{"compound": "GaN", "system": "B incorporated on the Ga sublattice, charge +1, spin 1/2, about C3v symmetry, nucleus: Ga with 4 N at 1.95 Å, 4.35 Å from the atom with the most spin, mean of 6 alike", "method": "DD-PBE0 on HSE06 geometries", "remark": "the isotropic part lacks core polarization", "⁶⁹Ga isotropic hyperfine coupling [MHz]": -6.05, "⁶⁹Ga anisotropic hyperfine parameter b (A∥ = a + 2b) [MHz]": 0.86}
{"compound": "β-Ga2O3", "system": "native O interstitial, charge +1, spin 1/2, about C1 symmetry, nucleus: Ga with 4 O at 1.83 to 1.88 Å, 2.84 Å from the atom with the most spin", "method": "HSE06 hybrid DFT", "remark": "the isotropic part lacks core polarization", "⁶⁹Ga isotropic hyperfine coupling [MHz]": -7.04, "⁶⁹Ga anisotropic hyperfine parameter b (A∥ = a + 2b) [MHz]": 0.28}